Crystal & Symmetry & Case & Functional & Remark & Result \\
\hline
IrOs$_{3}$B$_{4}$ & P-6m2 & spin polarisation off & r2SCAN meta-GGA & - & ΔH$_{f}$ -0.23 eV atom⁻¹ \\
sodium yttrium sulfide & R-3m & - & HSE06 hybrid DFT & - & ΔH$_{f}$ -2.06 eV atom⁻¹ \\
Sr5Sn2Ge & Fmmm & - & r2SCAN meta-GGA & - & theoretical density 4.28 g cm⁻³; E$_{hull}$ (compound itself excluded from the hull) 9 meV atom⁻¹; E$_{coh}$ 3.16 eV atom⁻¹; N(E$_{F}$) 0.14 per eV per atom \\
Ru$_{2}$Ni$_{2}$Ac$_{2}$PbBaO$_{12}$ & R-3 & - & r2SCAN meta-GGA & the magnetic order is undecided & largest site-resolved magnetic moment 1.67 Bohr magnetons; μ_0M_s 0.09 T; magnetic energy difference ΔE = E$_{other}$ − E$_{FM}$ (lowest-energy other order) -1.5 meV per magnetic atom \\